DFT results

Crystal	Symmetry	Case	Functional	Remark	Result
Bi2STeCl2	P3m1	ε_[0001] = +2%, uniaxial	HSE06+D3	-	mean atomic volume 31.7 Å^3/atom
CaZnO2	P3121	-	BEEF-vdW	-	Debye temperature (elastic) 336.6 K
La2SnSe	P4/mmm	-	HSE06 hybrid DFT	-	incompressibility 58 GPa
GaNi2Pd	P4/mmm	+0.8% (110) biaxial strain	AM05	-	density of states within about 0.2 eV of the Fermi energy 0.963 states/eV per atom; mean Fermi velocity ⟨v_F⟩ 2.483 10⁵ m/s; spin polarization around the Fermi energy -40.41 %; maximum atom-resolved spin moment 0.331 Bohr magnetons; strain energy 1.452 meV atom⁻¹; mean biaxial stress (tension positive) 2.701 GPa
L12 Pd3Cr	-	-	r2SCAN meta-GGA	not the ground state	minimum optical phonon frequency ω_min at the Γ point (imaginary modes negative) 140.0 cm^-1
ZrCaP2	R-3m	-	DFT (PBEsol)	-	Debye temperature (elastic) 455.3 K
TaNO	C2/m	+2.4% biaxial strain in the (100) plane	r2SCAN meta-GGA	-	strain energy 17.64 meV atom⁻¹; mean biaxial stress (tension positive) 8.673 GPa
rock-salt BaTe	Fm-3m	-	r2SCAN meta-GGA	-	direction-averaged lattice contribution to the thermal conductivity at 300 K 8.681 W m⁻¹ K⁻¹; lattice thermal conductivity (κ_xx + κ_yy + κ_zz)/3 at 300 K with one isotope per element 8.992 W m⁻¹ K⁻¹